First-principles data

compound; space group; system; method; remark; result
BaMg2P2; P-3m1, trigonal; P self-interstitial, optimal growth conditions for forming the defect; r2SCAN+rVV10 with HSE06 band edges; further charges may be stable; formation energy with the Fermi level at midgap 2.30 eV
Zn2GaPN4; I-4, tetragonal; N-on-Ga antisite, host decomposition products as atomic reservoirs; r2SCAN with HSE06 band edges; -; "formation energy (charge +2, Fermi level at VBM) 6.32 eV; formation energy (charge +1, Fermi level at VBM) 7.04 eV; formation energy (charge 0, Fermi level at VBM) 8.33 eV; formation energy (charge -1, Fermi level at VBM) 10.63 eV; formation energy (charge -2, Fermi level at VBM) 14.20 eV"
Y2Si2O7; P21/m; (011) surface, ending in O over O; DFT-r2SCAN; -; "occupied surface-state level above the bulk VBM 0.72 eV; energy separation of unfilled surface states below the conduction-band bottom 0.60 eV; isotropic surface stress f (tensile positive) 0.2 N/m"
umangite (Cu3Se2); -; (100) face, top layer half a layer of Cu, then Cu and Se; DFT-r2SCAN; -; work function Φ 5.10 eV